crystal; symmetry; method; result
Cr8Ta3Ti; P3m1; r2SCAN; "unscreened plasma energy of free electrons 3.03 eV; lowest plasmon 10.18 eV; sunlight absorbed by an opaque piece 38 %; daylight through a 10 nm film 10 %; width of hyperbolic range 0.00 eV; mean interband ε2 from 800 to 2500 nm 46"
SnGa4Ag; C2/m; r2SCAN; "nearest neighbours (Ag–Ga) 2.60 Å; nearest neighbours (Ga–Sn) 2.80 Å"
NiTl2Br6; Fm-3m; r2SCAN+U+rVV10; volume 27.8 Å³/atom
Bi4Au5Cu; I4; r2SCAN; "electrons per atom (filled shells, Bi 6p) 3.2; band centre from the Fermi level (filled shells, Bi 6p) -3.34 eV"
ZnLiRbSe2; I-4m2; r2SCAN; electron effective mass 0.23 m_e
Pb2Bi2Se2S3; P-3m1; r2SCAN+rVV10; distance to the next valence band 0.43 eV
KUO3I; P21/m; r2SCAN; formation energy -2.74 eV/atom
Ag2ScInS4; I-4; r2SCAN; "gap slope with pressure 29.2 meV/GPa; calculated gap slope with log volume -1.73 eV; calculated least direct gap slope with log volume -1.61 eV; hydrostatic bulk modulus 59.2 GPa"